Computed values

| Compound | Space group | System | Method | Remark | Formation energy [eV] |
|---|---|---|---|---|---|
| In$_2$SbBi | P$\bar{4}$m2 | neutral bismuth-on-antimony antisite defect (BiSb), 32-atom host supercell, chemical potentials taken from the elemental phases | r2SCAN | - | 0.3 |
| Ti$_4$BTe$_2$ | I4/m | neutral titanium-on-tellurium antisite defect (TiTe), 28-atom host supercell, chemical potentials taken from the elemental phases | PBEsol | - | 2.5 |
| Pb6SeTe5 | Pmmm | neutral Pb vacancy (site 1 of 4), 24-atom cell, from the pure elements | vdW-DF-cx | doubtful: it includes the strain energy of another functional's geometry | 2.4 |
| CdSnSe$_2$ | P$\bar{1}$ | neutral tin self-interstitial (Sn$_{\mathrm{i}}$), 24-atom host supercell, chemical potentials taken from the elemental phases | LDA | doubtful: it includes the strain energy of another functional's geometry | 1.5 |
| PtNi2Ga | I-4m2 | neutral Pt-on-Ni antisite (site 2 of 2), 32-atom cell, from the pure elements | PET-OMat-S (machine-learned potential) | - | 0.3 |
| Pd2Au5Zn | Pbam | neutral Pd vacancy, 32-atom cell, from the pure elements | HSE06 | doubtful: it includes the strain energy of another functional's geometry | 1.4 |
| RuNiAl$_{12}$ | Amm2 | neutral hydrogen in an interstitial position (H$_{\mathrm{i}}$), 28-atom host supercell, chemical potentials taken from the elemental phases | MS2 | doubtful: it includes the strain energy of another functional's geometry | 0.7 |
| AcZnPO | R$\bar{3}$m | neutral oxygen self-interstitial (O$_{\mathrm{i}}$), 32-atom host supercell, chemical potentials taken from the elemental phases | LDA | doubtful: it includes the strain energy of another functional's geometry | -2.8 |
| NiAuAgIn$_2$ | P3m1 | neutral silver self-interstitial (Ag$_{\mathrm{i}}$), 30-atom host supercell, chemical potentials taken from the elemental phases | PBEsol | doubtful: the cell, or its vacuum, may be too small for this result | 0.3 |
| HfCuAl$_2$ | P4/mmm | neutral missing copper atom (VCu), 32-atom host supercell, chemical potentials taken from the elemental phases | SevenNet-l3i5 (machine-learned potential) | - | 1.4 |
| MgVI$_4$ | - | neutral missing iodine atom (Va$_{\mathrm{I}}$) (next to 2 Mg and 1 V) in a sheet, 36-atom host supercell, chemical potentials taken from the elemental phases | r2SCAN | - | 3.5 |
| BaNi$_3$Zn$_2$ | P6/mmm | neutral missing barium atom (VBa), 36-atom host supercell, chemical potentials taken from the elemental phases | HSE06 | doubtful: it includes the strain energy of another functional's geometry | 0.8 |
| InGa$_2$Te$_4$ | I$\bar{4}$ | neutral gallium-on-indium antisite defect (GaIn), 35-atom host supercell, chemical potentials taken from the elemental phases | HSE06 | doubtful: it includes the strain energy of another functional's geometry | -0.1 |
| ordered Ta$_{0.375}$Nb$_{0.625}$ | P4/mmm | neutral missing niobium atom (VNb) (site 3 of 3), Nb-rich limit, 32-atom supercell | PBEsol | - | 3.0 |
| Ag$_5$SnSe$_6$ | C2/m | neutral selenium-on-silver antisite defect (SeAg) (site 2 of 3), 36-atom host supercell, chemical potentials taken from the elemental phases | r2SCAN+rVV10 | - | 0.6 |
| Zr$_2$Ni$_3$Sn$_2$ | R3m | neutral missing zirconium atom (VZr) (11-fold site), 28-atom host supercell, chemical potentials taken from the elemental phases | r2SCAN | - | 2.8 |
| SrCaAuSi3 | Fmmm | neutral Ca-on-Sr antisite, 24-atom cell, from the pure elements | HSE06 | doubtful: it includes the strain energy of another functional's geometry | 0.0 |
| La6SnSb | P4/mmm | neutral Sb vacancy, 32-atom cell, from the pure elements | SevenNet-l3i5 (machine-learned potential) | - | 2.9 |
| Li3TaO4 | C2/m | neutral O vacancy (next to 5 Li and 1 Ta), 48-atom cell, from the pure elements | r2SCAN | - | 6.2 |
| CaLa$_3$Se$_4$ | Pm$\bar{3}$m | neutral xenon in an interstitial position (Xe$_{\mathrm{i}}$), 32-atom host supercell, chemical potentials taken from the elemental phases | HSE06 | doubtful: it includes the strain energy of another functional's geometry | 6.4 |
| CsRbK$_2$OI$_2$ | I4mm | neutral oxygen self-interstitial (O$_{\mathrm{i}}$), 35-atom host supercell, chemical potentials taken from the elemental phases | WC | doubtful: it includes the strain energy of another functional's geometry | -1.0 |
| In$_4$Ga$_3$P$_2$As$_5$ | R3m | neutral arsenic-on-phosphorus antisite defect (AsP) (site 1 of 2), 42-atom host supercell, chemical potentials taken from the elemental phases | HSE06 | doubtful: it includes the strain energy of another functional's geometry | -0.1 |
| HgSnS | P-1 | neutral S vacancy, 36-atom cell, from the pure elements | PBEsol | - | 1.5 |
| Ca$_2$Ag$_3$AlSn$_4$ | P$\bar{4}$m2 | neutral silver self-interstitial (Ag$_{\mathrm{i}}$), 30-atom host supercell, chemical potentials taken from the elemental phases | OFR2 | doubtful: it includes the strain energy of another functional's geometry | 1.2 |
| Mg$_2$In$_3$ | R$\bar{3}$m | neutral missing indium atom (VIn) (next to 6 In and 6 Mg), In-rich limit, 35-atom supercell | PBEsol | doubtful: it relaxed to a cell whose proportions differ from the given one's by over 8% | 0.8 |
| Ag$_3$Cu$_2$Al$_5$ | Cm | neutral silver-on-aluminum antisite defect (AgAl) (next to 5 Ag, 6 Al and 1 Cu), 30-atom host supercell, chemical potentials taken from the elemental phases | PET-OMAD-S (machine-learned potential) | - | -0.3 |
| GaAlS$_3$ | P1 | neutral missing aluminum atom (VAl) (4-fold site), 30-atom host supercell, chemical potentials taken from the elemental phases | PET-OMat-S (machine-learned potential) | - | 4.7 |
| NbOsSb | F-43m | neutral Os vacancy, 24-atom cell, from the pure elements | LAK | doubtful: it includes the strain energy of another functional's geometry | 3.6 |
| Sc$_8$As$_3$Te$_4$S | R$\bar{3}$m | neutral hydrogen in an interstitial position (H$_{\mathrm{i}}$), 32-atom host supercell, chemical potentials taken from the elemental phases | r2SCAN | - | 0.5 |
| InAl$_5$P$_6$ | C222 | neutral indium-on-phosphorus antisite defect (InP) (next to 4 Al), 24-atom host supercell, chemical potentials taken from the elemental phases | revTPSS | doubtful: it includes the strain energy of another functional's geometry | 4.2 |
| USbTe | P4/nmm | neutral Te vacancy, 24-atom cell, from the pure elements | PBEsol | - | 3.8 |
| Hf$_2$Se$_3$ | P$\bar{3}$1c | neutral missing hafnium atom (VHf) (site 2 of 3), Hf-rich limit, 40-atom supercell | r2SCAN | - | 0.3 |